BaO6SrZr2 [Amm2, No. 38], (001) biaxial strain, ε∥ = +3.6%, ε⊥ = 0 by SevenNet-0 (machine-learned potential) -> energy relative to the unstrained cell 39.61 meV/atom, mean in-plane stress, positive in tension 10.71 GPa
rutile TiO2 [P42/mnm], -2% biaxial strain in the (001) plane by PET-OMat-S (machine-learned potential) -> energy relative to the unstrained cell 9.096 meV/atom, mean in-plane stress, positive in tension -6.968 GPa
ordered Ge0.75Si0.25 [P-6m2, No. 187], [0001] axis strained uniaxially by +1.5% by DFT (r2SCAN) -> energy relative to the unstrained cell 2.370 meV/atom, uniaxial stress, positive in tension 2.485 GPa
CoCuMn2Sb2 [P-4m2, No. 115], biaxial ε∥ = +3%, (100) plane by MACE-MPA-0 (machine-learned potential) -> energy relative to the unstrained cell 14.17 meV/atom, mean in-plane stress, positive in tension 4.035 GPa
C2GePb [P-4m2, No. 115], [110] axis strained uniaxially by +2% by DFT-PBE -> energy relative to the unstrained cell 2.975 meV/atom, uniaxial stress, positive in tension 3.071 GPa
Al3GaSb4 [P-43m], +2% biaxial strain in the (001) plane, other dimensions held by PET-OMAD-S (machine-learned potential) -> energy relative to the unstrained cell 7.848 meV/atom, mean in-plane stress, positive in tension 2.140 GPa
Nb3W4 [Cm, No. 8], [010], [001] shear strain component = +4.5% by optB88-vdW -> energy relative to the unstrained cell 11.87 meV/atom, shear stress 4.880 GPa
PdAu7 [Cmmm], -3% uniaxial strain along [100], other dimensions held by WC (remark: doubtful) -> energy relative to the unstrained cell 10.84 meV/atom
CuAlCr4S8 [F-43m], +2% biaxial strain in the (111) plane by PET-OMat-S (machine-learned potential) -> energy relative to the unstrained cell 7.013 meV/atom, mean in-plane stress, positive in tension 3.153 GPa
MoPtSi4Ti2 [Pm, No. 6], biaxial ε∥ = +2%, (001) plane by DFT (r2SCAN) -> energy relative to the unstrained cell 4.601 meV/atom, mean in-plane stress, positive in tension 1.198 GPa
Co3CuNi4 [P4mm, No. 99], [100] axis strained uniaxially by -1% by EAM (force field) -> energy relative to the unstrained cell 0.753 meV/atom, uniaxial stress, positive in tension -2.200 GPa
ordered Sn0.5Ge0.5O2 [I-4m2, No. 119], uniaxial strain ∥ [001]: +2.4%, transverse dimensions constant by DFT-PBE -> energy relative to the unstrained cell 4.296 meV/atom, uniaxial stress, positive in tension 4.929 GPa